r2SCAN with semicore states predicts that an O atom (bonded to 1 In, 1 Ga and 1 Zn at 1.80 to 2.07 Å) in InGaZnO4 in a low-density amorphous state at 4.75 g/cm³ (pristine, quenched model 1) (remark: such values missed their lab check; a learned potential made the glass) has a ¹⁷O quadrupolar coupling constant C_Q of 5.20 MHz.